First-principles data

Q: What does PET-MAD-S 1.6 (machine-learned potential) give for In3GaAl3As7 (R3m, no. 160) (remark: without LO-TO splitting)?
A: The maximum zone-center phonon frequency (no LO-TO splitting) is 375 cm-1.

Q: What does CAM-B3LYP give for K3In2Br5 (I4/mmm, no. 139)?
A: The bulk modulus B is 15 GPa.

Task: estimate the PET-OMAD-S (machine-learned potential) result for SrAg2GaZn (Imm2) (remark: doubtful: it relaxed to a cell whose proportions differ from the given one's by over 8%).
Answer: isotropic shear modulus μ (Hill approximation) 14.04 GPa, isotropic Young's modulus in the Voigt–Reuss–Hill (VRH) scheme 39.06 GPa, ν (Hill average) 0.391, longitudinal wave speed c_L in a polycrystal 3.373 km s⁻¹, polycrystalline shear wave velocity 1.428 km s⁻¹ and θ_D^el 173.8 K

Q: What does PBEsol give for InGa2AlAs4 (Amm2, no. 38)?
A: The E_f is -0.30 eV/atom.